Si, Au–Na complex (Au_{Si}–Naᵢ), charge +1, spin 1/2, about Cs symmetry, nucleus: Si with 3 Si at 2.28 to 2.47 Å, 1 Au at 2.49 Å and 1 Na at 2.57 Å, 3.84 Å from the atom with the most spin by hybrid DFT (HSE06) (remark: the ground state is unsure; rough, as it's sensitive to the k-mesh; the isotropic part lacks core polarization) → weakest principal silicon-29 hyperfine coupling 21.2 MHz, intermediate-magnitude principal value of the ²⁹Si hyperfine tensor 22.9 MHz, largest-magnitude principal value of the ²⁹Si hyperfine tensor 34.4 MHz